DFT results

Q: What does DFT (PBEsol) give for Ga₃AlAs₃Sb (space group R3m) (remark: doubtful)?
A: The c-axis component of the lattice thermal conductivity tensor at room temperature is 15.63 W/(m K).

Q: What does DFT (PBEsol) give for GaAl₄As₃Bi₂ (space group R3m) (remark: doubtful)?
A: The c-axis component of the lattice thermal conductivity tensor at room temperature is 5.628 W/(m K).

Task: estimate the DFT (PBEsol) result for In4AlAs4Sb (space group R3m) (remark: doubtful: two programs disagree under PBEsol).
Answer: c-axis component of the lattice thermal conductivity tensor at room temperature 5.904 W/(m K)

Task: estimate the DFT (PBEsol) result for MgCN₂ (space group P6₃/mmc) (under +2.25% shear between [1-100] and [11-20]) (remark: doubtful).
Answer: c-axis component of the lattice thermal conductivity tensor at room temperature 17.09 W/(m K)

Task: estimate the DFT (r2SCAN) result for Ga₂AlBP₄ (space group R3m) (remark: doubtful).
Answer: c-axis component of the lattice thermal conductivity tensor at room temperature 15.88 W/(m K)

Q: What does DFT (r2SCAN) give for Cd4S3Se (space group R3m) (remark: doubtful)?
A: The c-axis component of the lattice thermal conductivity tensor at room temperature is 6.817 W/(m K).

Q: What does rev-vdW-DF2 give for 1T-HfS₂ (remark: doubtful: two programs disagree under rev-vdW-DF2)?
A: The c-axis component of the lattice thermal conductivity tensor at room temperature is 3.242 W/(m K).

Q: What does DFT (r2SCAN) give for Ti2N2O (space group I4/mmm) (remark: doubtful)?
A: The c-axis component of the lattice thermal conductivity tensor at room temperature is 22.73 W/(m K).

Q: What does DFT (r2SCAN) give for KAlSi (space group P6₃/mmc) (remark: doubtful: two programs disagree under PBEsol)?
A: The c-axis component of the lattice thermal conductivity tensor at room temperature is 2.763 W/(m K).

Task: estimate the DFT (PBEsol) result for AlBN₂ (space group R3m) (at 3 GPa) (remark: doubtful).
Answer: c-axis component of the lattice thermal conductivity tensor at room temperature 45.76 W/(m K)

Q: What does DFT (PBEsol) give for GeSi₅ (space group I-4m2) (at 2 GPa) (remark: doubtful: two programs disagree under PBEsol)?
A: The c-axis component of the lattice thermal conductivity tensor at room temperature is 45.90 W/(m K).

Q: What does DFT (PBEsol) give for MgHg₂Se₃ (space group P6₃mc) (remark: doubtful)?
A: The c-axis component of the lattice thermal conductivity tensor at room temperature is 0.756 W/(m K).